Calculated properties

[r2SCAN meta-GGA] ScZnAl [Imma, orthorhombic]: atomic volume = 17.2 Å3/atom
[r2SCAN meta-GGA] Y5In2As [Amm2]: rms Fermi velocity = 1.50 10⁵ m/s
[r2SCAN meta-GGA] Li2Ti4N5 [P-3m1, trigonal]: logarithmic average phonon frequency ω_log in r2SCAN = 26.8 meV, intrinsic London penetration depth calculated with r²SCAN = 66 nm, clean-limit coherence length (r2SCAN) = 17 nm, r2SCAN superconducting gap anisotropy on the Fermi surface = 23 %, λep⟨(ħω)²⟩ with the r²SCAN functional = 1262 meV², depairing current density Jd of the defect-free crystal = 138 MA/cm²
[r2SCAN+rVV10] BaIr [P6_3/mmc, hexagonal]: free-carrier plasma frequency along the direction where it is highest = 8.26 eV, largest minus smallest principal plasma frequency = 6.41 eV
[r2SCAN+rVV10] BaPb2Br2F4 [I4/mmm, tetragonal]: atomic volume = 21.0 Å3/atom
[r2SCAN meta-GGA] Ni3In2S2 [R-3m]: atomic volume = 16.1 Å3/atom
[phonons alone in r2SCAN, at 300 K] Zr6RhBi2 [P-62m, hexagonal]: electron mean free path λ at 300 K (r2SCAN) = 3.6 nm
[r2SCAN meta-GGA] Sr6Si2NH [P4/m, tetragonal]: maximum eigenvalue of the hole effective-mass tensor = 1.45 m₀, energy separation to the next band at the valence band maximum = 0.00 eV, minimum CB to CB+1 separation ΔE_min around the CBM = 0.00 eV, smallest energy separation to the next band among states near the valence band maximum = 0.00 eV, max(⟨me*⟩, ⟨mh*⟩) = 0.54 m₀
[an independent-particle absorption spectrum (r2SCAN, shifted to HSE06's gap)] mixed-valence perovskite CsAuCl3, gap: HSE06, wavelength: 589, thickness: 30: calculated absorption onset relative to the band gap = 0.03 eV, difference in optical absorption threshold between polarizations = 0.79 eV
[r2SCAN meta-GGA] PbHfO3 [Ima2, orthorhombic]: electron density-of-states effective mass = 0.39 m₀, lightest principal electron mass = 0.26 m₀, largest principal value of the conduction-band effective mass tensor = 0.54 m₀, energy of the next band above the CBM at the same k-point, relative to the CBM = 1.22 eV, hole DOS mass = 1.28 m₀, effective hole mass mh* along the direction of smallest mass = 0.64 m₀
[optB86b-vdW] SrMg4Sb2Te2 [P-3m1, trigonal]: atomic volume = 28.5 Å3/atom
[r2SCAN, with a core hole] Ho3Mg2Si2P2 [R-3m, rhombohedral], element: Mg: mean Mg 2p3/2 BE (with core hole) = 48.60 eV, maximum Mg 2p3/2 BE difference between sites = 0.00 eV
[phonons alone in r2SCAN, at 300 K] Li3Ca4RhN4 [Cmmm, orthorhombic]: electron mean free path λ at 300 K (r2SCAN) = 25.2 nm
[G0W0 from r2SCAN] 1T-Lu2CCl2: minimum direct G0W0 band gap (r2SCAN starting point) = 2.01 eV, Eg,dir − Eg (G0W0 on r2SCAN) = 0.11 eV
[r2SCAN meta-GGA] Lu3B2N2 [R-3m]: formation energy per atom = -1.47 eV per atom
[r2SCAN meta-GGA] SrZn2As2 [I4/mmm, tetragonal], no spin: volumetric mass density = 5.62 g/cm^3, E_coh per atom = 2.83 eV per atom